According to r2SCAN+rVV10, a 3-atom Ir cluster on TiN(111), with a full layer of O in the places of the next N, and H on one O in three (lowest form found, unreacted with the surface) (remark: this method missed its lab check; rests on an intact structure that is metastable against reacting with the surface; an idealized termination) has a binding energy per atom relative to isolated adatoms (positive = bound) of 2.38 eV, a dissociation energy for loss of one atom as an isolated adatom of 3.83 eV, an excess energy per atom relative to the bulk metal of 3.82 eV and a binding energy per atom relative to free atoms (positive = bound) of 3.75 eV.

According to DFT (PBEsol), a 2-atom W cluster on bare Si(100), with buckled dimers (p(2×2)) (lowest form found, unreacted with the surface) (remark: the same calculation in r2SCAN+rVV10 missed its lab check; may include a change of the surface itself; rests on an intact structure that is metastable against reacting with the surface) has a binding energy per atom relative to isolated adatoms (positive = bound) of 0.23 eV, a dissociation energy for loss of one atom as an isolated adatom of 0.46 eV, an excess energy per atom relative to the bulk metal of 2.35 eV and a binding energy per atom relative to free atoms (positive = bound) of 6.79 eV.

At the HSE06+D3(BJ)//r2SCAN+rVV10 level, a 6-atom Mn cluster on α-cristobalite SiO2(101) with 4.9 single silanols per nm² (lowest form found, unreacted with the surface) (remark: the same calculation in r2SCAN+rVV10 missed its lab check; may include a change of the surface itself; a much lower form may have been missed; rests on an intact structure that is metastable against reacting with the surface; the program warned about an electronic state; its magnetic state differs between methods) shows a binding energy per atom relative to isolated adatoms (positive = bound) of 0.59 eV.